Sr2Pt3InGe4 (P-4m2) was studied in PBEsol, where its density of states within about 0.4 eV of the Fermi level equals 0.414 states/eV per atom.
Within r2SCAN+SOC, cadmium on the rhodium site (site 2 of 2) in NbRh (Pmma) (Cd doping level: 8.33%) is found to have a density of states within about 0.4 eV of the Fermi level of 0.833 states/eV per atom.
Potassium on the strontium site in ordered Sr$_{0.125}$Ca$_{0.875}$ (Fm$\bar{3}$m) (1 of 4 replaced) was studied in HSE12, where its density of states within about 0.4 eV of the Fermi level equals 0.853 states/eV per atom.
Within r2SCAN+rVV10, phosphorus on the selenium site (site 4 of 4) in Pt$_4$SSe$_4$Te$_3$ (P1) (1 of 8 replaced) (remark: doubtful: the average over energy may be far from the value at the Fermi level itself, and can even change the other way) is found to have a density of states within about 0.4 eV of the Fermi level of 0.282 states/eV per atom.
Au (Im-3m) was studied in HISS, where its density of states within about 0.4 eV of the Fermi level equals 0.218 states/eV per atom.
Within vdW-DF2, CaCu4Si3 (P4/mmm) is found to have a density of states within about 0.4 eV of the Fermi level of 0.365 states/eV per atom.
A neutral aluminum-on-copper antisite defect (site 1 of 2) in CaCu$_6$Al$_6$ (C2/m) (26-site supercell) was studied in AM05, where its density of states within about 0.4 eV of the Fermi level equals 0.257 states/eV per atom.
Within PBEsol, gadolinium on the cadmium site in B1 cadmium oxide (1 of 16 replaced) is found to have a density of states within about 0.4 eV of the Fermi level of 0.039 states/eV per atom, a spin polarisation near the Fermi level of -0.98 %, a net spin moment of the cell of 6.983 μB and a largest spin moment on one atom of 6.776 μB.
Mg3AuAg2 (P-3m1) was studied in HISS, where its density of states within about 0.4 eV of the Fermi level equals 0.225 states/eV per atom.
Within vdW-DF2, Sc5In2Al (I4/mmm) is found to have a density of states within about 0.4 eV of the Fermi level of 1.229 states/eV per atom.
Copper on the nickel site (site 2 of 2) in Pt$_5$Ni$_3$ (P4/mmm) (Cu doping level: 16.7%) was studied in LDA, where its density of states within about 0.4 eV of the Fermi level equals 1.513 states/eV per atom, its spin polarisation near the Fermi level equals -17.08 %, its net spin moment of the cell equals 4.422 μB and its largest spin moment on one atom equals 0.610 μB.
Bromine on the chlorine site in SmBi$_2$O$_4$Cl (P4/mmm) (1 of 4 replaced) was studied in HSE06 (remark: doubtful: the run may have ended in a false, metastable or unconverged electronic or spin state), where its density of states within about 0.4 eV of the Fermi level equals 0.269 states/eV per atom and its spin polarisation near the Fermi level equals 99.99 %.